Computed values

Pca2_1 HfO2 (101) slab in vacuum (8 cation layers), polar axis c, with 1 × (O replaced by 2 Cl) on each face per 36 Å² cell / r2SCAN on r2SCAN+rVV10 geometries (remark: not checked against measurements; includes the effect of the field from its faces' net charge; the bare film is only metastable; it may have no barrier to the lower form; only metastable) / energy change from the bare film (per O replaced by 2 Cl, taking up HCl and giving off H2O, negative if favorable): -2.709 eV
Pca2_1 ZrO2 (100) slab in vacuum (6 cation layers), polar axis c, with 2 HCl taken up on each face per 26 Å² cell / r2SCAN on r2SCAN+rVV10 geometries (remark: not checked against measurements; the bare film is only metastable) / energy change from the bare film (per HCl taken up, negative if favorable): -1.265 eV
free-standing (101) slab of tetragonal (P42/nmc) Hf0.5Zr0.5O2 with 5 cation layers, indexed on a 3.6 × 3.6 × 5.2 Å cell, Hf and Zr in alternate planes, with 1 × (O replaced by 2 Cl) on each face per 45 Å² cell / PBEsol on r2SCAN+rVV10 geometries (remark: not checked against measurements; the bare film is only metastable) / energy change from the bare film (per O replaced by 2 Cl, taking up HCl and giving off H2O, negative if favorable): -2.008 eV